Task: estimate the r2SCAN result for HoIr [Pm-3m] (remark: 4f moments left out).
Answer: spin moment per Ir atom 0.19 Bohr magnetons